Calculated properties

r²SCAN+rVV10 gives Sr4SnBiO (Cmcm) a magnitude of the Sn spin magnetic moment with spin-orbit coupling of 0.12 μB. r²SCAN shifted to the HSE06 gap predicts that double perovskite La2MgRhO6 has a calculated absorption onset energy minus bandgap of 0.07 eV, an E_onset (direct absorption, α = 10/μm) of 1.59 eV, an α_dir(589 nm) of 30 per μm and a maximum theoretical PV efficiency for a 0.5-micrometer-thick absorber (direct absorption only) of 22.3 %. r²SCAN predicts that CrNi3Sb4 (P-3m1) has an average atomic basin volume of chromium from Bader analysis of 12.8 Å^3, an average atomic basin volume of nickel from Bader analysis of 13.0 Å^3 and an average atomic basin volume of antimony from Bader analysis of 23.3 Å^3. HSE predicts that C7H14ClN10NdO6 (P-1) (remark: 4f levels left out) has a calculated smallest valence-to-conduction band separation at the same k-point of 5.36 eV. r²SCAN gives rubidium hexafluorohafnate (Rb2HfF6) (P-3m1) a me* in the ab plane of 0.92 m0 and a me* along c of 0.88 m0. r²SCAN gives V3W2 (C2/m) a second-order elastic constant C11 of 290 GPa, a second-order elastic constant C12 of 206 GPa, a second-order elastic constant C13 of 222 GPa, a second-order elastic constant C22 of 322 GPa, a second-order elastic constant C23 of 205 GPa and a second-order elastic constant C33 of 299 GPa. r²SCAN+rVV10 gives RbCe2S6 (Immm) a partial DOS of Ce 5d states at EF per eV and Ce atom of 0.040, a partial DOS of Ce 4f states at EF per eV and Ce atom of 2.25 and a partial DOS of S 3p states at EF per eV and S atom of 0.013. r²SCAN predicts that Ba2MgRe2N6 (R-3m) has a mean Bader effective charge QB of Ba of 1.55 e, a mean Bader effective charge QB of Mg of 1.75 e, a mean Bader effective charge QB of Re of 1.66 e and a mean Bader effective charge QB of N of -1.36 e.